Simulation summary

bare TiN(100), C atom (bonded to 2 H, and to N and Ti of the surface) of intact adsorbed CH2, coverage 0.86 per nm² / r2SCAN+rVV10 / shortest C–H bond 1.10 Å / distance from C to its farthest bonded H neighbor 1.11 Å / C–N bond length to the surface 1.46 Å / C–Ti bond length to the surface 2.16 Å / Δz above the uppermost heavy atom of the adsorbate-free surface 1.4 Å
reaction Rh(C2H4)2(acac)(g) + 7/2 N2H4(g) → Rh(s) + 7 HCN(g) + 2 CO(g) + 11 H2(g), acac: acetylacetonate / r2SCAN+rVV10//rev-vdW-DF2 (remark: this method missed its lab check, putting depositions too far uphill) / electronic energy of reaction 12.92 eV / reaction free energy ΔG(T = 200 °C, pi = 1 bar for each gas) -0.22 eV / reaction free energy ΔG(T = 300 °C, pi = 1 bar for each gas) -2.35 eV / reaction free energy ΔG(T = 400 °C, pi = 1 bar for each gas) -4.51 eV
the reaction Ti(N(CH3)2)2Cl2* → Ti(N(CH3)2)2Cl* + Cl* on Si-terminated C54-TiSi2(111) precovered with 3.7 N(CH3)2 per nm², 1.36 nm² cell / optB88-vdW//rev-vdW-DF2 (remark: the same calculation in rev-vdW-DF2 missed its lab check on clean surfaces' barriers; the saddle has no imaginary mode on a rigid slab; the surface itself rearranges; the layer rearranges into a higher form than its reference, and a lower one may exist) / intrinsic activation energy of the surface step, from the adsorbed reactant 1.83 eV / TS energy vs. gas-phase reactant 1.15 eV
GaN(0001) with 75 % F coverage relative to top-layer Ga, reaction Ga* + F* + Zn(C2H5)2(g) → Ga(C2H5)* + ZnF(C2H5)(g) at a top Ga atom (originally bonded to 3 N and 3 F), cell area 1.40 nm² / ωB97M-V//r2SCAN+rVV10 (remark: not checked against measurements; the polar slab has an unscreened field) / reaction energy ΔE for taking up the ligand -0.53 eV
α-cristobalite SiO2(101) with 4.9 single silanols per nm², reaction O-H* + Ge(OEt)4 → O-Ge(OEt)3* + EtOH (first ligand exchange), 1.63 nm² cell / transition-state theory on rev-vdW-DF2//r2SCAN+rVV10 (remark: r2SCAN+rVV10 missed its lab check on barriers) / log10(k/s⁻¹) from the adsorbed state at 100 °C 2.5 / log10(k/s⁻¹) from the adsorbed state at 200 °C 4.5 / log10(k/s⁻¹) from the adsorbed state at 300 °C 5.8 / log10(k/s⁻¹) from the adsorbed state at 400 °C 6.8
a single Sb adatom on bare TiC(100) / r2SCAN+rVV10 / distance to the closest C atom at the transition state for the easiest surface hop 2.16 Å / transition-state height above the clean surface's topmost atom, for the lowest-barrier hop 2.02 Å / Bader charge at the transition state for the most favourable hop 0.10 e / absolute Hirshfeld spin moment of the adatom at the saddle point of the easiest hop 0.00 μB
zinc-blende GaSb (F-43m), S on the Sb site (S_Sb), minimum-energy configuration at every charge state / HSE06 (remark: not checked against measurements) / variation in defect formation energy with Fermi level at the top of the valence band, charge state +1, isotropic volume change of -1.5% -63 meV / variation in defect formation energy with Fermi level at the top of the valence band, charge state +1, isotropic volume change of +1.5% 59 meV / ΔE_form (-2% biaxial strain, (001) plane, q = +1, EF at VBM) -25 meV / ΔE_form (+2% biaxial strain, (001) plane, q = +1, EF at VBM) 224 meV / formation energy change ΔE_form at the VBM for defect charge +1 (uniaxial stress ∥ [110], -1% strain) 36 meV / formation energy change ΔE_form at the VBM for defect charge +1 (uniaxial stress ∥ [110], +1% strain) 55 meV
gas-phase reaction HfH(OMe)3 → Hf(OMe)3 + H / a collision-limit estimate on ωB97M(2)//PBE0-D3(BJ) (remark: not checked against measurements) / log₁₀ of the upper-bound high-pressure-limit rate coefficient in s⁻¹ at 200 °C -19.4 / log₁₀ of the upper-bound high-pressure-limit rate coefficient in s⁻¹ at 300 °C -13.0 / log₁₀ of the upper-bound high-pressure-limit rate coefficient in s⁻¹ at 400 °C -8.5
gaseous WCl5(NHMe2), name: pentachloro(dimethylamine)tungsten / binary-encounter-Bethe (BEB) theory on G0W0 levels//ωB97X-D3(BJ) (remark: not checked against measurements) / total electron-impact ionization cross section at 70 eV 31.4 Å² / total electron-impact ionization cross section at 100 eV 30.1 Å² / total electron-impact ionization cross section at 200 eV 23.3 Å² / total electron-impact ionization cross section at 500 eV 13.4 Å² / total electron-impact ionization cross section at 1000 eV 8.08 Å²
free-standing rutile (P42/mnm) TiO2(110) slab with 6 cation layers, 2×1 cell, bare, 1 La on Ti sites and 1 F on O sites per 38 Å² cell, dopants in the second cation layer / r2SCAN+rVV10 (remark: not checked against measurements) / shortest La–F distance 3.46 Å / change in bond vectors far from the dopant atoms (mean) 0.02 Å
clean (001) surface of Si0.5Ge0.5, 2×1-reconstructed, band of the umbrella of CH3 bonded to Si (one mode per cell) at the reacting site after the step SiH3CH3(g) → SiH2CH3* + H* (at the two atoms of one dimer (bare Si and bare Si)), simulation cell of 2.5 nm² / PBEsol (remark: not checked against measurements; the product may have lower forms; rough, from few k-points) / IIR per cell (in-plane, x + y) 1.9 km/mol
isolated Ta adatom on Pt(111) at an A step (square microfacet) / PBEsol (remark: the same calculation in r2SCAN+rVV10 missed its lab check on metal adatoms; the adatom is metastable, as it's lower once it enters or rearranges the surface) / E_ads at the step foot (vs. free atom, negative = bound) -10.366 eV
hexagonal Ru (P63/mmc), Cu-Cl complex (substitutional Cu and off-center substitutional Cl on two Ru sites), 96-site supercell, pair separation 3.50 Å, lattice-site separation 3.79 Å, 2 common host neighbors, Cl coordinated by 3 Ru / r2SCAN / shortest chlorine-ruthenium distance 2.29 Å / displacement of Cl from the ideal lattice site 0.56 Å
La2O3(0001) (hexagonal, hydroxylated, 10.0 OH/nm²), O atom (in C6H17N2OZr; bonded to H and Zr, and to La of the surface; accepting an H bond from O) of the adsorbed product of the step O-Zr(NEtMe)3* + H2O → O-Zr(NEtMe)2(OH)* + HNEtMe (earlier: Zr(NEtMe)4 binds at O-H and loses NEtMe as HNEtMe), surface coverage 0.83 nm⁻² / r2SCAN ΔSCF on r2SCAN+rVV10 geometries (remark: its lab check passed, but had no case like this; one of several forms of this termination; the surface is metastable, as it has a lower form; the substrate's O line converged slowly; the product may have lower forms) / O 1s initial-state shift vs. the substrate line 1.57 eV
diamond (C), divacancy (V_C–V_C), net spin moment: 1 μB for charge -1, 0 μB for charge -2 / DD-r2SCAN (remark: the spin is unsure; may be a broken-symmetry spin state; such values missed their lab check) / vertical optical emission energy, conduction band to defect, charge -1 before capture 2.28 eV / vertical photoionization energy for electron emission from charge state -2 2.47 eV / vertical optical emission energy, defect to valence band, charge -2 before capture 3.11 eV / vertical absorption energy for exciting a valence band electron to the defect at charge -1 3.30 eV
rock-salt MgO, Ga–N defect pair (Ga_Mg–N_O), charge +1, spin 1/2, about C2v symmetry, nucleus: O with 6 Mg at 2.08 to 2.11 Å, 3.04 Å from the atom with the most spin, mean of 4 alike / r2SCAN on HSE06 geometries (remark: in a test radical the isotropic part was over 25% off the all-electron value) / ¹⁷O A_iso -0.62 MHz / axial component of the ¹⁷O hyperfine tensor, (A∥ − A_iso)/2 -1.65 MHz
tetragonal (P42/nmc) phase of ZrO2 with cation-site Al on 3.12% of cation sites and anion-site Cl on 1.56% of anion sites, zero external stress, random alloy modelled by one Zr31AlO63Cl SQS / HSE06 (remark: the same calculation in r2SCAN+rVV10 missed its lab check) / average low-frequency dielectric constant at constant strain 53.0 / smallest principal value of εr^S (static) 18.6 / intermediate principal value of the clamped static dielectric tensor 66.8 / largest principal static dielectric constant at fixed strain 73.6
monoclinic ZrO2 (P21/c), Ca on Zr's site next to Ti on Zr's site, charge -1, spin 1/2, about C1 symmetry, nucleus: Zr with 7 O at 2.05 to 2.22 Å, 2.2 Å from the atom with the most spin / HSE06 (remark: this charge is never the stable one; the isotropic part is numerically unsure by about 3 MHz; the isotropic part lacks core polarization) / smallest-magnitude principal value of the ⁹¹Zr hyperfine tensor 6.46 MHz / ⁹¹Zr principal hyperfine coupling constant of intermediate magnitude 6.60 MHz / largest-magnitude principal value of the ⁹¹Zr hyperfine tensor 7.62 MHz
aqueous reaction H3PO4 + Zr(OH)3(OZrF2(OH)) → ZrF2(OH)(OP(O)(OH)2) + Zr(OH)4, 1 M undissociated species in pure water, implicit solvent only / PBE0-D3(BJ)/SMD//B3LYP-D4 (remark: checked against only a few measurements) / change in Gibbs energy on reaction at 25 °C -9.7 kJ mol⁻¹
gaseous P(NEt2)2(OH), name: bis(diethylamino)(hydroxy)phosphine / binary-encounter-Bethe (BEB) theory on G0W0 levels//ωB97X-D3(BJ) (remark: not checked against measurements) / incident electron energy at maximum ionization cross section 74 eV
InGaZnO4 (P2/m), Tc on Ga's site, Ga and Zn ordered in rows, charge +1, spin 3/2, about Cs symmetry, nucleus: In with 6 O at 2.15 to 2.32 Å, 3.72 Å from the atom with the most spin / r2SCAN on HSE06 geometries (remark: the isotropic part lacks core polarization) / Fermi contact hyperfine parameter a of ¹¹⁵In 17.4 MHz / ¹¹⁵In dipolar hyperfine coupling T (A∥ = A_iso + 2T) 1.28 MHz
an α-In2Se3-type monolayer of In2Te3, uniform polarization reversal at fixed lattice / PBEsol (remark: not checked against measurements; the gap closes away from the polar form, so it's sensitive to the k-mesh) / barrier to ferroelectric switching 46.54 meV per 5-atom cell
bare Ni(111), ordered monolayer of the amine C18H39N (R-NH2 → RNH2*, R = octadecyl), 4.81 molecules per nm², 1 per cell / optB88-vdW on rev-vdW-DF2 geometries (remark: not checked against measurements; noisy by about 0.05 eV) / work function of the unfunctionalized surface 5.39 eV
surface reaction TaCl5_ad → TaCl4_ad + Cl_ad on Al-terminated Al3Ta(110) in the presence of 17.9 coadsorbed Ta per nm², A = 1.4 nm² / RPBE//rev-vdW-DF2 (remark: an adsorbed state may be short-lived; it may split as it lands; further bonds break past the saddle) / intrinsic activation energy of the surface step, from the adsorbed reactant 0.02 eV
a-La2Hf2O7, reaction Hf-O + H2 → Hf-H + H-O of one molecule with one Hf-O bond, one reaction site chosen for a low transition state: 1.98 Å bond, attacked Hf 6-fold coordinated by O, leaving O linked to 1 Hf and 2 La, making angles of 106° and 128° with the bond / r2SCAN on r2SCAN+rVV10 geometries (remark: barely checked against measurements; a learned potential made the glass; other bonds change too; probably about 0.2 eV too low, to judge by coupled cluster on molecules; the search is unsure in glasses with a metal; the attacked bond doesn't fully break; the energy may include a settling of the glass) / energy of the activated complex relative to the free gas and the bare glass 1.02 eV
wurtzite-phase CdS (P6_3mc) with an Al concentration of 2.8×10²⁰ cm⁻³ (1.39% of the Cd sites), periodically repeated neutral impurity, at the pure host's r2SCAN+rVV10 lattice constants, SOC not included / r2SCAN (remark: the same calculation in HSE06 missed its lab check) / free-carrier optical mass for light polarised along c (rigid-band host, equal electron concentration) 0.287 m_0 / m_opt,⊥c (undoped host, RBA, matched electron concentration) 0.314 m_0
4H-SiC, Cl–F defect pair (Cl_C–F_i), 4H polytype, charge +1, spin 1/2, on the hexagonal site of C, about C1 symmetry, nucleus: Si with 4 C at 1.87 to 1.91 Å, 3.13 Å from the atom with the most spin / r2SCAN on HSE06 geometries (remark: the isotropic part lacks core polarization) / isotropic part of the ²⁹Si hyperfine tensor -30.1 MHz / anisotropic part b of the silicon-29 hyperfine interaction (where A∥ = a + 2b) -2.11 MHz
amorphous In-Ga oxide (In:Ga = 3:1), O atom (of a hydroxyl; neighbours In at 2.24 Å (which has 6 O), In at 2.40 Å (6 O), In at 2.47 Å (6 O); H at 0.977 Å; 0.98 Å from the defect) at interstitial H (charge +1; as a hydroxyl; nearest metals In at 2.4 Å, In at 2.6 Å, In at 2.6 Å, In at 2.8 Å and In at 2.9 Å), 1 eV broadening, energy scale calibrated to ZnO's measured peak / LAK with a full core hole on r2SCAN geometries (remark: such values missed their lab check; a learned potential made the glass) / O K-edge XANES onset energy at σ = 0.25 Mb 532.89 eV / center of gravity of the O K-edge absorption from 528 to 548 eV 538.94 eV / O K-edge XANES peak energy (peak 1 of 4) 534.4 eV / E_peak (O K-edge XAS, 2nd of 4 peaks) 537.7 eV / O K-edge XANES peak position (peak 3 of 4) 540.5 eV / energy of the 4th of 4 peaks in the oxygen K-edge X-ray absorption spectrum 544.3 eV
the gas-phase ligand exchange InF3 + SiH2Cl2 → InHF2 + SiHCl2F / ωB97X-D3(BJ) / In–F bond distance (reacting bond, first reactant) 1.92 Å / Mayer bond order (MBO) of the reactive In–F bond in the first reactant 0.91 / In Hirshfeld charge (first reactant) 0.99 e / separation between the Si and H atoms of the second reactant's reacting bond 1.47 Å / Mayer bond order of the reacting Si-H bond in the second reactant 0.94 / Hirshfeld charge on Si in the second reactant 0.35 e
amorphous Ga-Zn mixed oxide with a molar Ga-to-Zn ratio of 1:2, Zn atom (bonded to 4 O; 2.51 Å from the defect) at interstitial H (charge +1; as a hydroxyl; nearest metals Ga at 2.4 Å, Zn at 2.5 Å, Zn at 2.6 Å, Zn at 2.8 Å and Ga at 2.9 Å) / r2SCAN (remark: such values missed their lab check; a learned potential made the glass; includes a lasting rearrangement of the glass) / zinc-67 quadrupolar coupling C_Q -24.9 MHz / electric field gradient asymmetry parameter 0.37
amorphous In-Ga-Zn oxide (In:Ga:Zn = 2:1:3), In atom (bonded to 6 O; 2.68 Å from the defect) at interstitial H (charge +1; as a hydroxyl; nearest metals In at 2.7 Å, In at 2.8 Å, Zn at 2.8 Å, Zn at 2.8 Å and Ga at 3.1 Å) / r2SCAN (remark: such values missed their lab check, which had only other elements; a learned potential made the glass; includes a lasting rearrangement of the glass) / ¹¹⁵In nuclear quadrupole coupling constant (C_Q) 75 MHz / electric field gradient asymmetry parameter 0.36
near-interface V_Al, SiO2 on the polar faces of Al0.25Ga0.75N, 1.4 Å into the Al0.25Ga0.75N from interface 2 (N-face (000-1) Al0.25Ga0.75N against SiO2), site bonded to 4 N / HSE06 (remark: one site in one model; this method missed its lab check) / -1/-2 trap level above the Al0.25Ga0.75N valence band edge 2.11 eV / depth of the (-1/-2) level below the Al0.25Ga0.75N conduction band minimum 1.61 eV / thermodynamic charge-state transition energy (-1/-2) measured from the valence band top of amorphous SiO2 3.00 eV / (-1/-2) charge transition level below the CBM of amorphous SiO2 4.47 eV / -2/-3 trap level above the Al0.25Ga0.75N valence band edge 2.99 eV / depth of the (-2/-3) level below the Al0.25Ga0.75N conduction band minimum 0.73 eV